DFT results

Calculations on orthorhombic VSrO₃Cl (Pnma) with r2SCAN meta-GGA yield a static relative permittivity of 14.
Calculations on monoclinic Zn(HSeO₃)₂·2H₂O (P2₁/c) with r2SCAN and r2SCAN+rVV10 yield a static relative permittivity of 6.
With r2SCAN meta-GGA, we obtain for monoclinic Pr₃Si₂S₈Br (C2/c) a static relative permittivity of 13.
With r2SCAN meta-GGA, we obtain for double perovskite barium lutetium tantalate (remark: has imaginary modes) a static relative permittivity of 38.
With r2SCAN meta-GGA, we obtain for BeGeAsP (I212121) a static relative permittivity of 12.
Calculations on orthorhombic AuLaSrSeS₂ (Cmcm) with r2SCAN and r2SCAN+rVV10 yield a static relative permittivity of 17.
With r2SCAN and HSE06, we obtain for SrPuO4 (C2/m) a static relative permittivity of 14.
Calculations on Cs2RuCl6 (Fm-3m) with r2SCAN+rVV10 and HSE06 yield a static relative permittivity of 5.
With r2SCAN meta-GGA, we obtain for monoclinic thallium indium sulfide (TlIn₃S₅) (C2/m) a static relative permittivity of 24.
With r2SCAN meta-GGA, we obtain for orthorhombic calcium titanium oxide (Ca₂TiO₄) (Fddd) a static relative permittivity of 10.
Calculations on hexagonal Ca₃La₃B₅O₁₅ (P6₃mc) with r2SCAN meta-GGA yield a static relative permittivity of 14.
Calculations on triclinic Ti₂O(PO₄)₂·2H₂O (P1̄) with r2SCAN meta-GGA yield a static relative permittivity of 12.
With r2SCAN meta-GGA, we obtain for cubic antiperovskite Ca₃AsN a static relative permittivity of 32.
With r2SCAN+U and HSE06, we obtain for triclinic TiNaSi₂O₆ a static relative permittivity of 8.
With r2SCAN and r2SCAN+rVV10, we obtain for tetragonal zinc tin selenide (Zn₂SnSe₄) (I4̄2m) a static relative permittivity of 10.
Calculations on monoclinic GaTe (C2/m) with r2SCAN and r2SCAN+rVV10 yield a static relative permittivity of 11. Experimentally, it has a static permittivity of 9.66 (monoclinic, in the basal plane).
With r2SCAN+rVV10 and PBEsol+U, we obtain for MnSb2N4H8S4 (C2/c) a static relative permittivity of 11.
With r2SCAN meta-GGA, we obtain for orthorhombic SrAl₂P₂O₈F₂ (P2₁2₁2₁) a static relative permittivity of 8.
Calculations on orthorhombic Zn₂Na₂Si₂O₇ (Ama2) with r2SCAN meta-GGA yield a static relative permittivity of 7.
Calculations on Sr2GeO4 (Pna21) with r2SCAN meta-GGA yield a static relative permittivity of 13.
Calculations on monoclinic calcium hafnium zirconium nitride (Ca₃Hf₂ZrN₆) (C2/m) with r2SCAN meta-GGA yield a static relative permittivity of 66.
With r2SCAN+U and HSE06, we obtain for triclinic CdV₂P₄O₁₄ (P1̄) a static relative permittivity of 10.
With r2SCAN meta-GGA, we obtain for Sm2O2(CN2) (P-3m1) a static relative permittivity of 11.
With r2SCAN meta-GGA, we obtain for monoclinic Sr₃B₆O₁₁F₂ (P2₁) a static relative permittivity of 8.
With r2SCAN and r2SCAN+rVV10, we obtain for tetragonal silver indium tin selenide (AgInSnSe₄) (I4̄) a static relative permittivity of 11.
With r2SCAN meta-GGA, we obtain for monoclinic CaH₂P₄O₁₂ (P2₁/c) a static relative permittivity of 5.
Calculations on orthorhombic CaP₆N₁₂H₄ (Cmce) with r2SCAN meta-GGA yield a static relative permittivity of 8.
Calculations on orthorhombic strontium molybdate (Cmcm) with r2SCAN meta-GGA yield a static relative permittivity of 7. When SrMoO4 (I41/a) is measured, the static permittivity is 9.49 (ceramic, microwave frequency).
Calculations on triclinic Li₃AlMo₂O₁₄As₂ (P1̄) with r2SCAN meta-GGA yield a static relative permittivity of 15.
Calculations on rhombohedral cesium europium niobium bromide (Cs₂EuNb₆Br₁₈) (R3̄) with PBEsol+U yield a static relative permittivity of 8.
With r2SCAN meta-GGA, we obtain for α-lithium gallate (R3̄m) a static relative permittivity of 15. Experiment gives LiGaO2 (Pna21) a static permittivity of 8.5 (for longitudinal-wave transducer element).
Calculations on tetragonal thallium mercury tin telluride (Tl₂HgSnTe₄) (I4̄2m) with r2SCAN and r2SCAN+rVV10 yield a static relative permittivity of 32.